DFT results

compound	space group	system	functional	migration barrier for Ag by vacancies along the easiest path, by a learned potential [eV]
MgAg7BeIn23As16Se16	P1	ion: Ag, by: vacancy, directions: 1	a learned potential (on structures that it relaxed and DFT didn't)	0.88